First-principles data

cubic Y2O3 (Ia-3), Ni on Y's site, charge -1, spin 1, on the Y site with 6 O at a mean 2.28 Å, about S6 symmetry, nucleus: Ni with 6 O at 2.24 Å, part of the defect and with the most spin by HSE06 (remark: transition-metal guests' couplings missed their lab check; the orbital term is left out, and may be large) -> axial ⁶¹Ni hyperfine coupling b (A∥ = a + 2b) 8.48 MHz
O atom transfer from adsorbed MoOI2 to the Si-terminated Mo5Si3(110) surface, leaving MoI2* by rev-vdW-DF2 (remark: the saddle has no imaginary mode on a rigid slab) -> Mo-O distance in the transition state (breaking bond) 2.88 Å, net Bader charge on the adsorbate in the transition state -1.15 e, zero-point correction to the forward barrier -0.02 eV
Si3N4/Al0.25Ga0.75N (polar faces), N atom (bonded to 3 Si at 1.64 to 1.70 Å; 4.6 Å from the defect's centre; 3.7 Å into the amorphous Si3N4 from the interface at the N face (000-1) of Al0.25Ga0.75N) at an N vacancy (charge +1; 0.8 Å into the Al0.25Ga0.75N from the interface at the N face (000-1) of Al0.25Ga0.75N) in a stack by HSE06 ΔSCF (remark: atoms' shifts narrowly missed their lab check; one small model of the interface; includes this model's interface dipole) -> core-level N 1s binding-energy shift (relative to the mean line inside the Al0.25Ga0.75N without the defect) 0.01 eV
NbAl3 (I4/mmm, tetragonal), point defect Zr_Nb by RPBE on r2SCAN geometries (remark: not checked against measurements) -> solution energy (against bulk Zr and bulk Nb) 0.02 eV
bilayer of WSSe (Se-W-S from the bottom) on WSSe (S-W-Se from the bottom) sliding from AbA BcB to AbA CaC stacking, out-of-plane pressure of 1 GPa, stacking labeled bottom to top, anions in uppercase by rev-vdW-DF2 (remark: not checked against measurements) -> lattice constant (fixed at the lone layer's) 3.234 Å, change in the electrostatic potential step (vacuum above minus below) 102.9 mV, switchable 2D polarization (half the magnitude of the change in the vertical dipole per area) 0.455 pC/m, 2D elastic constant C11 of one layer 137.3 N/m, 2D elastic constant C12 of one layer 26.4 N/m
sapphire (Al2O3), Zr_Al–Si_Al complex, charge +1, spin 1/2, about C1 symmetry, nucleus: Al with 6 O at 1.84 to 1.98 Å, 3.57 Å from the atom with the most spin by HSE06 (remark: this charge is never the stable one; the isotropic part lacks core polarization) -> principal ²⁷Al hyperfine value (smallest in size) 8.12 MHz, principal ²⁷Al hyperfine value (middle in size) 8.25 MHz, principal ²⁷Al hyperfine value (largest in size) 10.4 MHz
Si(100)-(2×1), with one Cl on each dimer atom, etch step (*Si)2(*SiCl)SiCl + Cl(g) → (*Si)2SiCl2 + *SiCl• (Cl• breaking the Si-Si dimer bond; biaxially strained by -2%), 1.14 nm² cell by r2SCAN+rVV10 (remark: not checked against measurements; without the halogen atom's spin-orbit coupling) -> adsorption energy before reaction (negative if bound) -0.30 eV, reaction energy (from the separated reactants to the product) -1.38 eV
the reaction CH3CH2CHC* → CH3CHCHC* + H* on Co/Si-terminated CoSi2(110) by optB88-vdW//rev-vdW-DF2 (remark: not checked against measurements) -> reaction energy (each species adsorbed separately) 0.43 eV